Simulation summary

crystal  symmetry  system  functional  remark  result
full-Heusler FeCo2Ga  -  Hf at the Ga position, x_Hf = 25%  DFT (PBEsol)  -  density of states within about 0.4 eV of the Fermi level 0.623 states/eV per atom; spin polarisation near the Fermi level -37.99 %; net spin moment of the cell 20.25 μB; largest spin moment on one atom 2.830 μB
Sr2In3Bi2  C2/m  (100) surface, 16.8 Å film  MS1  -  work function 3.45 eV
SrPtZn  #187  -  MACE-MPA-0 (machine-learned potential)  without LO-TO splitting  top optical phonon 177 cm⁻¹
La3Ga3Ge  #44  -  DFT (r2SCAN)  -  lattice constant a 4.220 Å; lattice constant b 4.534 Å; lattice constant c 19.08 Å; density 6.353 g/cm³; mean distance to the nearest neighbour 2.829 Å; shortest distance between two atoms 2.505 Å
Ca2LaRh  #63  -  PET-OMAD-S (machine-learned potential)  without LO-TO splitting  top optical phonon 188 cm⁻¹
Au3InAl  #11  (010) slab, 6.4 Å thick film  DFT (r2SCAN)  -  mean distance to the nearest neighbour 2.655 Å; distance between the film's outermost nuclei 4.782 Å; shortest distance between two atoms 2.577 Å
Ni2InGa2  -  (10-10) slab, ~11 Å thick, indexed on the ordered crystal's axes, outermost Ga replaced by Zn  DFT (r2SCAN)  -  work function 4.58 eV
ordered InAs0.4Sb0.6  #8  (010) slab, 6.7 Å thick film  HSE12  doubtful: it includes the strain energy of another functional's geometry  surface energy 0.50 J/m²
Zr3Mo3N4  #155  W at the Zr position, sublattice concentration 1/12  r²SCAN+SOC  -  density of states within about 0.4 eV of the Fermi level 0.509 states/eV per atom
FePd4Pt4  C2/m  -  MACE-MPA-0 (machine-learned potential)  -  volume 15.2 Å³ per atom
GeBiSbTe4  #6  -  MS1  doubtful: it includes the strain energy of another functional's geometry  energy of formation -0.11 eV per atom
Li2Ga2SeTe3  #5  -  hybrid DFT (HSE06)  -  hole mass (harmonic mean over directions) 0.393 m_e
Pd13Sn2  #2  neutral Pd-on-Sn antisite, 30-atom cell, Pd-rich growth conditions  DFT (PBEsol)  -  defect formation energy 0.03 eV
Au2Ag  Pnma  -  DFT (r2SCAN)  -  energy of formation -0.07 eV per atom
Mg7Sn  #139  (100) slab, 8.9 Å thick film  DFT (PBEsol)  -  work function 3.75 eV
YbPtGe  #62  -  OFR2  doubtful: it includes the strain energy of another functional's geometry  energy of formation -1.12 eV per atom